First-principles data

Na3NbO4 (trisodium niobate) (space group I-42m, no. 121) was studied in DFT-r2SCAN, where its volumetric mass density equals 2.95 g/cm^3 and its atomization energy per atom equals 5.00 eV per atom. In the lab, Na3NbO4 (form A, monoclinic, C2/m) shows a density of 3.84 g/cm³ (X-ray density, Z = 8, X-ray powder diffraction). Within DFT-r2SCAN, Mn4FeGeSb2 (space group C2221) is found to have a volumetric mass density of 7.18 g/cm^3, an atomization energy per atom of 3.32 eV per atom and a Fermi-level density of states of 0.36 per eV per atom. Within DFT-r2SCAN, BaCo2OS2 (space group Pmmn) is found to have a volumetric mass density of 4.57 g/cm^3 and an atomization energy per atom of 4.76 eV per atom. Within r2SCANh, CuDyOSe (space group P4/nmm, no. 129) is found to have a volumetric mass density of 8.20 g/cm^3 and an E_hull (compound itself excluded from the hull) of -14 meV atom⁻¹. Within r2SCAN+rVV10, AgBiCs2F11 (space group P1, no. 1) is found to have a volumetric mass density of 4.76 g/cm^3, an E_hull (compound itself excluded from the hull) of 56 meV atom⁻¹ and an atomization energy per atom of 3.20 eV per atom. GaI (gallium(I) iodide) (space group Cmcm, no. 63) was studied in rev-vdW-DF2, where its volumetric mass density equals 5.06 g/cm^3 and its E_hull (compound itself excluded from the hull) equals -33 meV atom⁻¹. Within r2SCAN+rVV10, CaSO4·2H2O (space group C2/c, no. 15) is found to have a volumetric mass density of 2.39 g/cm^3, an E_hull (compound itself excluded from the hull) of 2 meV atom⁻¹ and an atomization energy per atom of 4.40 eV per atom. Experiment gives CaSO4·2H2O (C2/c) a density of 2.3 g/cm³ (alabaster). NaCl (common salt) (space group I4/mmm, no. 139) was studied in DFT-r2SCAN, where its volumetric mass density equals 1.43 g/cm^3, its E_hull (compound itself excluded from the hull) equals 75 meV atom⁻¹ and its atomization energy per atom equals 3.21 eV per atom. Experiment gives NaCl (Fm-3m) a cohesive energy of 3.3 eV per atom (per NaCl pair, from experimental lattice energy, ionization energy and electron affinity). Experiment gives NaCl (halite, Fm-3m) a density of 2.17 g/cm³ (298 K). Within r2SCAN+rVV10, LiSe2Sn (space group R-3m, no. 166) is found to have a volumetric mass density of 5.39 g/cm^3, an atomization energy per atom of 3.42 eV per atom and a Fermi-level density of states of 0.313 per eV per atom. Within DFT-r2SCAN, C2LiMn2 (space group I4/mmm, no. 139) is found to have a volumetric mass density of 4.00 g/cm^3, an E_hull (compound itself excluded from the hull) of 256 meV atom⁻¹, an atomization energy per atom of 4.48 eV per atom and a Fermi-level density of states of 0.36 per eV per atom. CaO8Ru4 (space group I4/m, no. 87) was studied in DFT-r2SCAN, where its volumetric mass density equals 6.95 g/cm^3, its atomization energy per atom equals 5.27 eV per atom and its Fermi-level density of states equals 0.373 per eV per atom. rock-salt yttrium(III) phosphide was studied in DFT-PBE, where its volumetric mass density equals 4.37 g/cm^3, its E_hull (compound itself excluded from the hull) equals -382 meV atom⁻¹, its atomization energy per atom equals 5.50 eV per atom and its Fermi-level density of states equals 0.101 per eV per atom. When it is measured, the density is 4.32 g/cm³ (X-ray) and the cohesive energy is 1051 kJ/mol, or 5.446 eV per atom (heats of formation). double perovskite HfLa2MgO6 was studied in DFT-PBE, where its volumetric mass density equals 7.12 g/cm^3, its E_hull (compound itself excluded from the hull) equals 14 meV atom⁻¹ and its atomization energy per atom equals 6.83 eV per atom. Within DFT-r2SCAN, ordered Na0.5Li0.5GaTe2 (space group I-4, no. 82) is found to have a volumetric mass density of 4.36 g/cm^3, an E_hull (compound itself excluded from the hull) of 18 meV atom⁻¹ and an atomization energy per atom of 2.89 eV per atom. CsF4Ir (space group P4/mbm, no. 127) was studied in r2SCAN+rVV10, where its volumetric mass density equals 6.75 g/cm^3, its E_hull (compound itself excluded from the hull) equals 103 meV atom⁻¹ and its atomization energy per atom equals 4.09 eV per atom. Within DFT-r2SCAN, CaMgZnAs2 (space group P3m1) is found to have a volumetric mass density of 4.23 g/cm^3, an E_hull (compound itself excluded from the hull) of -2 meV atom⁻¹ and an atomization energy per atom of 3.18 eV per atom.